monoclinic TaTeSe [C2/m] / r2SCAN+D4 / enthalpy of formation -0.66 eV per atom